ordered W0.5Mo0.5Se2, 2D slab, at the lattice parameters of WMoS4; PBE; conduction band minimum below the vacuum level: 3.70 eV
Pd5CaSe (No. 123); MACE-MPA-0 (machine-learned potential); elastic constant C44: 34.22 GPa; VRH Poisson's ratio: 0.347; vL (polycrystal): 3.982 km s⁻¹; isotropic aggregate VS: 1.926 km s⁻¹; θD from elastic constants: 247.3 K
RuAl2 (No. 164), at the lattice parameters of CoAl2; LDA; mean density of states in a window of roughly ±0.2 eV centred on EF: 0.585 states/eV per atom; ⟨vF⟩: 5.090 10⁵ m/s
HAlO2 (No. 31); PBE+D3(BJ); static dielectric constant ε0: 10.3
VMnB4 (No. 47), -1.2% biaxial strain parallel to (100); MACE-MPA-0 (machine-learned potential); strain energy per atom: 3.763 meV/atom; ⟨σ∥⟩ (tension positive): -6.804 GPa
NbWSe4 (No. 12), -1% biaxial strain parallel to (100); PBE+D3(BJ); cell parameter a: 25.92 Å; lattice constant b: 3.319 Å; c lattice constant: 5.745 Å; ρ_calc: 8.166 g cm⁻³; mean nearest-neighbour distance: 2.542 Å; d_min(Se–first shell): 2.531 Å
ZrHf2S4Se2 (P3m1), -0.5% biaxial strain in the (0001) plane; r2SCAN+rVV10; hole effective mass (harmonic mean over directions): 0.328 m_0
CdGa2As2 (No. 65); r2SCAN+D3(BJ) (remark: doubtful); mean density of states in a window of roughly ±0.2 eV centred on EF: 0.381 states/eV per atom